Calculations on an aluminum antisite on the nitrogen site in wurtzite AlN (P63mc) (net spin 1 μB at charge +3 and 0 μB at charge +2, in a metastable form at charge +2) with HISS (remark: one charge is never the lowest (negative U); such barriers missed their lab check, and real ones can be far lower) yield a Marcus barrier for electron capture in charge state +3 of 1.99 eV, a height of the crossing point above the initial-state minimum in the configuration coordinate diagram, hole capture at q = +2 of 1.48 eV and a ΔE_b for h⁺ capture (Marcus), initial charge state +2 of 1.24 eV.

Calculations on substitutional iridium on the lanthanum site in hexagonal La2O3 (P-3m1) (with the pure elements as reservoirs) with r2SCAN with HSE06 band edges (remark: not checked against measurements) yield a ΔH_f (E_F = E_VBM + E_g/2) of 8.73 eV and a stable charge state q at midgap E_F of 0.00 e.

With r2SCAN meta-GGA, we obtain for the Cl dopant at the O site of amorphous Ga-Zn-O with cation ratio Ga:Zn = 1:1 (mean over sites) (remark: a learned potential made the glass; not checked against measurements) a Fermi level, counted upwards from the conduction band minimum, at which the ion takes two electrons and parts into a neutral O vacancy and a distant ion (charge +1) of 0.31 eV.

With r2SCAN meta-GGA, we obtain for Pca21 HfO2 with S replacing 1.56% of the anions (stress-free, Hf32O63S cell, uniform polarization reversal with the polar and spacer layers swapping roles) (remark: the same calculation in r2SCAN+rVV10 missed its lab check; real films switch at far lower fields) an intrinsic coercive field for forward switching, from the steepest slope of the energy path of 14.9 MV/cm and a backward-switching intrinsic E_c, from the steepest gradient of the energy–polarization path of 17.1 MV/cm.

With HSE06 on r2SCAN geometries, we obtain for a Ga atom (bonded to 4 O; 3.44 Å from the defect) at interstitial H (charge -1; as a hydroxyl; nearest metals Ga at 2.4 Å, Zn at 2.5 Å, Zn at 2.5 Å, Ga at 2.6 Å and Ga at 2.7 Å) in amorphous Ga-Zn mixed oxide with a molar Ga-to-Zn ratio of 5:1 (remark: such values missed their lab check; a learned potential made the glass; metals trap two of the electrons; includes a lasting rearrangement of the glass) a NQCC C_Q for Ga-71 of -14.2 MHz.

With transition-state theory on PBEsol with r2SCAN+rVV10's prefactor, we obtain for an isolated Pt atom on a graphene sheet under 3% in-plane biaxial tensile strain (remark: the same calculation in r2SCAN+rVV10 missed its lab check on barriers) an adatom hop rate per path along the easy diffusion direction at 25 °C of 4.5e+09 s⁻¹, an adatom hop rate per path along the easy diffusion direction at 100 °C of 1.5e+10 s⁻¹ and an adatom hop rate per path along the easy diffusion direction at 250 °C of 6.2e+10 s⁻¹.

With HSE06 hybrid DFT, we obtain for interstitial O near the a-HfO2/a-In2O3 interface (1.0 Å into the amorphous In2O3 from interface 1, bonded to 1 Hf + 2 In at charge +2, bonded to 2 Hf + 2 In at charge -2) (remark: one site in one model; a metastable level; the glass itself may hold the carrier; the defect moves or rebonds away from this site; not converged with the cell's size; this method missed its lab check; includes rebonding) a vertical transition level relative to the a-In2O3 valence band maximum, q = +1 → 0 of 2.86 eV, a lattice relaxation energy following the vertical +1 → 0 transition of 2.16 eV, a vertical transition level relative to the a-In2O3 valence band maximum, q = 0 → +1 of 0.00 eV, a lattice relaxation energy following the vertical 0 → +1 transition of 0.70 eV and a ΔQ between the relaxed geometries of charge states +1 and 0 of 14.7 amu^½ Å.

Calculations on a Zn atom (bonded to 4 O at 1.93 to 2.13 Å) in amorphous In-Zn mixed oxide with a molar In-to-Zn ratio of 1:2 (defect-free, quenched sample 6) with r2SCAN meta-GGA (remark: such values missed their lab check; a learned potential made the glass) yield a ⁶⁷Zn NQCC (C_Q) of 19.6 MHz and an asymmetry parameter η of the electric field gradient tensor of 0.67.

With LAK on r2SCAN geometries, we obtain for an O atom (of a hydroxyl; neighbours Ga at 1.95 Å (which has 5 O), In at 2.12 Å (6 O); H at 0.982 Å; 0.98 Å from the defect) at interstitial H (charge +1; as a hydroxyl; nearest metals Ga at 2.3 Å, Ga at 2.6 Å, In at 2.8 Å, Zn at 2.9 Å and In at 3.0 Å) in amorphous InGaZnO4 (cooled at 3 K/ps) (remark: such values missed their lab check; a learned potential made the glass; includes a lasting rearrangement of the glass; the sign means little, as η is near 1) an electric quadrupole coupling constant C_Q of the O-17 nucleus of -5.70 MHz and an asymmetry parameter η of the electric field gradient tensor of 0.91.

Calculations on interstitial H near the a-La2O3/a-HfO2 interface (2.6 Å into the amorphous HfO2 from interface 1, bonded to 1 O at charge +1, bonded to 1 Hf + 2 La at charge -1, Fermi level at the VBM of amorphous La2O3, against H2 molecules) with r2SCAN meta-GGA (remark: one site in one model; not converged with the cell's size; not checked against measurements) yield an E_form(q = +1) of -1.78 eV.

Calculations on a shorted capacitor of polar (Pca21) HfO2 (001) between W(110) electrodes (8 cation planes thick, bcc W strained to fit the film, abrupt single-domain model, polarization counted from cubic fluorite, with 1/2 O added for each outermost cation at its top interface) with PBEsol with a finer k-mesh on r2SCAN+rVV10 geometries (remark: not checked against measurements) yield an energy asymmetry between the polar states, E(P_up) − E(P_down) of -0.05 J/m².

With r2SCAN+rVV10//rev-vdW-DF2, we obtain for the reaction MoO2(acac)2* → MoO(acac)2* + O* on Mo(110) precovered with 4.6 H per nm² (1.75 nm² cell, acac: acetylacetonate) (remark: the same calculation in rev-vdW-DF2 missed its lab check on clean surfaces' barriers; it binds differently on the clean surface) an E_TS(covered) − E_TS(clean), both relative to the gas phase of 0.07 eV.